Ge2Bi2STe4 in R3m
functional: r²SCAN+rVV10
lattice parameter a: 4.186 Å
lattice parameter c: 53.15 Å